(110) Pd$_8$SnSb$_2$ surface (C2/m, #12), t$_{film}$ = 7.8 Å
functional: DFT (PBEsol)
calculated E$_g$: 0.0 eV

ordered chalcopyrite zinc tin diphosphide, Mg on the Sn site (MgSn), site fraction 1/10
functional: OFR2
remark: doubtful: the moment doesn't fit the electron count, so bands are partly filled on this k-mesh
net magnetic moment of the simulation cell (spin only): 0.792 μB
maximum local spin moment: 0.036 μB

(010) Bi$_3$PS$_3$ surface (P2$_1$/m, #11), t$_{film}$ = 4.1 Å
functional: DFT-LDA
remark: doubtful: it includes the strain energy of another functional's geometry
surface energy per unit area: 0.5 J m-2

In$_5$GaAs$_2$Sb$_4$ (Pm, #6), Ge on the Sb site (GeSb) (site 4 of 4), site fraction 1/8
functional: HSE06 hybrid DFT
mean density of states in a window of roughly ±0.4 eV centred on E$_F$: 0.390 states/eV per atom

GaAl$_2$BP$_4$ (P3m1, #156)
functional: HSE06 hybrid DFT
ΔE$_f$: -0.4 eV per atom

Sc$_3$FeGa$_3$Sn$_2$ (P$\bar{6}$2m, #189)
functional: PET-OMat-S (machine-learned potential)
remark: without LO-TO splitting
top zone-centre optical mode: 242 cm⁻¹

(110) cubic NaO$_3$Cl surface, t$_{film}$ = 9.3 Å
functional: DFT (PBEsol)
EA: 1.5 eV

RbBC$_4$N$_4$ (rubidium tetracyanoborate) (I4$_1$/a, #88), In on the B site (InB), site fraction 1/4
functional: PET-OMat-S (machine-learned potential)
substitutional energy: 2.1 eV

Y$_2$Pt$_2$Ga$_2$Sn (P1, #1)
functional: r2SCAN meta-GGA
calculated E$_g$: 0.0 eV

SnS$_2$ (stannic sulfide), two-dimensional structure
functional: DFT (PBEsol)
ionisation energy: 6.7 eV

Fe$_2$PtCo$_5$Ni (Cm, #8)
functional: MACE-MPA-0 (machine-learned potential)
transverse wave speed c$_T$ in a polycrystalline solid: 2.893 km s⁻¹
Debye temperature Θ$_D$ from the average sound velocity: 422.5 K

Co$_5$PdNi$_6$ (Cmmm, #65)
functional: EAM (force field)
softest optical mode frequency at q = 0 (negative if unstable): 129.7 cm⁻¹

HfTi2CrC4 (C2/m), (010) surface, 4.6 Å film
functional: r2SCAN meta-GGA
WF: 4.0 eV

Ti$_4$Ta$_4$W$_3$ (C2/m, #12)
functional: r2SCAN meta-GGA
cell parameter a: 29.11 Å
unit cell dimension b: 4.545 Å
cell parameter along the c axis: 2.829 Å
density ρ: 13.06 g cm⁻³
mean nearest-neighbour (NN) spacing: 2.733 Å
β angle of the conventional unit cell: 95.21 degrees

ZnLiNaSe2 (C2/m, #12), (1 1 0) slab, 3.8 Å film
functional: HSE06 hybrid DFT
calculated minimum direct band gap: 3.556 eV

Zr2PtSi2Ge, (100) film, about 8 Å thick (on the ordered crystal's own axes), with Ti for the outermost Ge
functional: DFT (PBEsol)
net magnetization: 0.1 μB/atom

D019 MoIr$_3$, Pd on the Ir site (PdIr), site fraction 1/18
functional: r2SCAN+rVV10
mean density of states in a window of roughly ±0.4 eV centred on E$_F$: 0.629 states/eV per atom

Ba2ThCu2Se5 (C2/m), (010) surface, 8.4 Å film
functional: r2SCAN meta-GGA
surface energy per unit area: 0.7 J m-2

(100) Mg$_3$Y$_2$Co$_2$ surface (Cmmm, #65), t$_{film}$ = 7.4 Å
functional: r2SCAN meta-GGA
calculated E$_g$: 0.0 eV

PtNi2Ag3O6 (C2/m)
functional: PET-OMat-S (machine-learned potential)
K$_0$: 124 GPa

Y9Zn2Ga (Cmmm)
functional: r2SCAN meta-GGA
density ρ: 4.882 g cm⁻³
mean nearest-neighbour (NN) spacing: 3.189 Å
cell parameter a: 5.044 Å
unit cell dimension b: 15.16 Å
cell parameter along the c axis: 8.904 Å
avg. distance from Zn to its 8 NNs: 3.082 Å

Hf2V3Fe (P63/mmc), (10-10) surface, 4.4 Å film
functional: HSE06 hybrid DFT
WF: 3.6 eV

Sc$_2$MoCr (P4mm, #99), neutral Cr vacancy (VCr), relative to the pure elements, supercell of 32 atoms
functional: PET-OMat-S (machine-learned potential)
formation enthalpy: 1.7 eV

(100) Ta$_5$Au surface (Cmmm, #65), t$_{film}$ = 6.9 Å
functional: DFT (PBEsol)
mean density of states in a window of roughly ±0.2 eV centred on E$_F$: 1.058 states/eV per atom

YNi$_3$AlB (P6/mmm, #191)
functional: HSE06 hybrid DFT
mean density of states in a window of roughly ±0.4 eV centred on E$_F$: 0.434 states/eV per atom

Y4CuIn (P21/m), (010) surface, 7.0 Å film
functional: PET-OMat-S (machine-learned potential)
surface energy per unit area: 0.9 J m-2

Ti4IrAu (P4/mmm), (101) surface, 11.6 Å film
functional: GAM
WF: 3.2 eV

Rb$_2$KPdF$_6$ (I4/m, #87)
functional: r2SCAN-L
mean density of states in a window of roughly ±0.4 eV centred on E$_F$: 0.304 states/eV per atom

LaPt6Ge3Si (P-6m2)
functional: DFT (PBEsol)
mean density of states in a window of roughly ±0.4 eV centred on E$_F$: 0.403 states/eV per atom

Ba4P2O (Cmce)
functional: HLE16
calculated minimum direct band gap: 1.944 eV

SrMg2ScAu4 (R-3m), neutral Mg-on-Sc antisite, 32-atom cell, from the pure elements
functional: HSE06 hybrid DFT
remark: doubtful: it includes the strain energy of another functional's geometry
formation enthalpy: 0.7 eV

Ti6Co5Ir (Immm)
functional: r2SCAN meta-GGA
V/N: 14 Å3/atom